DFT results

PET-OMat-S (machine-learned potential) run on Ba4Sn2Bi5 intermetallic (space group P2/m) finished: E_form = -0.66 eV atom⁻¹
BLYP run on As3Ga2In4P3 (space group Pm), neutral In on the Ga site (next to 1 As and 3 P), 24-atom cell finished: theoretical energy separation between the highest filled and lowest empty states = 0.195 eV
PBEsol+DMFT run on Li3RuO4 (lithium ruthenium oxide) (space group P2/c), neutral vacant Li site (site 1 of 3), 32-atom cell finished: largest long-lived d-shell local moment in the paramagnetic state = 2.299 Bohr magnetons, max. instantaneous d moment = 2.624 Bohr magnetons
HSE06 run on ordered Rb0.5K0.5AuS (space group Amm2), As replacing S (6-fold site), 1 in 8 finished: substitution energy E_sub = 1.64 eV